First-principles data

1. SrLaPd2As2 [Imm2]: vdW-DF (remark: doubtful: it includes the strain energy of another functional's geometry) formation energy -1.11 eV per atom
2. Sr4In2Ga, (10-11) film, about 14 Å thick (on the ordered crystal's own axes), with Ba for the outermost Sr: r²SCAN E_vac − EF 2.55 eV
3. AlGaS2Te [Cm]: r²SCAN volume per atom 25.0 Å^3/atom
4. magnesium yttrium aluminum nitride MgY2AlN [#123], neutral vacancy on the magnesium sublattice (V_Mg), cell size N_atoms = 30: GGA-PBEsol density of electronic states g(E) within roughly 0.4 eV on either side of the Fermi level 0.450 states/eV per atom
5. PrCoGe [P4/nmm], (100) surface, 4.1 Å film: GGA-PBEsol theoretical band gap Eg 0.00 eV
6. La2ZnAs4 [P-4m2]: GGA-PBEsol density of electronic states g(E) within roughly 0.4 eV on either side of the Fermi level 0.273 states/eV per atom
7. Bi2Sb4S4Te5, Ge substituting for Bi (next to 2 S and 4 Te) in a sheet, 1 in 4: HISS theoretical widest DOS gap near the Fermi level EF 0.870 eV, theoretical energy separation between the highest filled and lowest empty states 0.326 eV, max. atomic spin moment ms 0.169 μ_B
8. SnS2 [I-42d], Bi substituting for Sn, 1 in 10: HSE (remark: doubtful: it includes the strain energy of another functional's geometry) substitution energy E_sub 1.81 eV